formula & system & method & remark & stable charge with the Fermi level at the VBM of 4H-SiC [e] & stable charge with the Fermi level at the CBM of 4H-SiC [e] \\
\hline
Ti on Si's site with added H near the interface of nitrided SiO2 on the polar faces of 4H-SiC & 3.1 Å into the 4H-SiC from interface 1, the Si face, (0001), of 4H-SiC against nitrided SiO2 & HISS & one site in one model; shallow levels aren't counted; its depth differs with its charge & 1 & -2 \\